DFT results

MnCo7 [P4/mmm] was studied in MEAM (force field), where its bulk modulus equals 192 GPa. Within PBE, LaBiGa2O6 [P4/mmm, tetragonal] is found to have a bulk modulus of 173 GPa. Within SevenNet-0 (machine-learned potential), RuNi3Si4 [R3, rhombohedral] is found to have a bulk modulus of 178 GPa. Within r2SCAN, B2 NiGa [Pm-3m] (on the lattice of NiAl) (remark: doubtful) is found to have a bulk modulus of 191 GPa. PtZn2 [Fm-3m, cubic] was studied in PBE, where its bulk modulus equals 104 GPa. Within r2SCAN, Ta3VC4 [Pm-3m, cubic] is found to have a bulk modulus of 331 GPa. Sc2Se2Te [I-4m2, tetragonal] was studied in RPBE (remark: doubtful: the cell is unstable against strain in DFT), where its bulk modulus equals 47 GPa. Within MACE-MPA-0 (machine-learned potential), In3Al3N2P4 [P3m1, trigonal] is found to have a bulk modulus of 84 GPa. Within PBE, InGaAlN3 [P3m1, trigonal] is found to have a bulk modulus of 156 GPa. ordered NiGe0.25Si0.75 [Pm, monoclinic] was studied in SevenNet-0 (machine-learned potential), where its bulk modulus equals 157 GPa. Within LDA, SnPbSi6 [R3m, rhombohedral] is found to have a bulk modulus of 77 GPa. Within PET-MAD-S 1.6 (machine-learned potential), K2NiF4-type Ba2ZrO4 is found to have a bulk modulus of 111 GPa. CuGaSi2O6 [C2/c, monoclinic] was studied in MACE-MPA-0 (machine-learned potential), where its bulk modulus equals 55 GPa. Within PBEsol, antiperovskite Ca3PbO is found to have a bulk modulus of 57 GPa. Within PBEsol, AgCuIn4 [I422, tetragonal] is found to have a bulk modulus of 72 GPa. ordered PbGe0.5Si0.5 [R3m, rhombohedral] was studied in PBE, where its bulk modulus equals 38 GPa. Li4Tl3GaSe8 [R3m, rhombohedral] was studied in PET-OMAD-S (machine-learned potential), where its bulk modulus equals 30 GPa. zinc-blende Si0.5Ge0.5 was studied in r2SCAN, where its bulk modulus equals 86 GPa. Within r2SCAN, Y3InN4 [Pm-3m, cubic] is found to have a bulk modulus of 167 GPa. CdZnSe2 [P3m1] was studied in PBEsol, where its bulk modulus equals 56 GPa. Within PET-OMAD-S+D3(BJ) (machine-learned potential), In4Te2SeS [P3m1, trigonal] (P3m1 order with 12% unlike pairs) is found to have a bulk modulus of 33 GPa. ordered HgSe0.5Te0.5 [R3m, rhombohedral] was studied in PET-OMat-S+D3(BJ) (machine-learned potential), where its bulk modulus equals 44 GPa. YSc7N8 [P4/mmm, tetragonal] was studied in PET-OMat-S (machine-learned potential), where its bulk modulus equals 186 GPa. simple cubic germanium was studied in PET-OMAD-S (machine-learned potential), where its bulk modulus equals 71 GPa. In experiments on Ge (4-coordinated, Fd-3m), the bulk modulus is 75 GPa. Within PET-OMat-S (machine-learned potential), Li3Au [Fm-3m] is found to have a bulk modulus of 35 GPa. Ga3As2Sb [P3m1, trigonal] (on the lattice of In3As2Sb) was studied in SevenNet-l3i5 (machine-learned potential), where its bulk modulus equals 19 GPa. GaAl3S6 [R3] was studied in PET-OMat-S (machine-learned potential), where its bulk modulus equals 92 GPa. Within CHGNet 0.3.0 (machine-learned potential), Mg3Tm [Pm-3m, cubic] is found to have a bulk modulus of 39 GPa. Within SevenNet-l3i5 (machine-learned potential), ZrSi3C2Ge2 [Pm, monoclinic] is found to have a bulk modulus of 116 GPa. Within SevenNet-0 (machine-learned potential), ZrVRuSi2 [I-4m2, tetragonal] is found to have a bulk modulus of 180 GPa. Within PET-OMAD-S (machine-learned potential), Na2Mg5Sn3 [I4/mmm, tetragonal] is found to have a bulk modulus of 27 GPa. Within r2SCAN, ScAlN2 [P4/mmm] is found to have a bulk modulus of 232 GPa.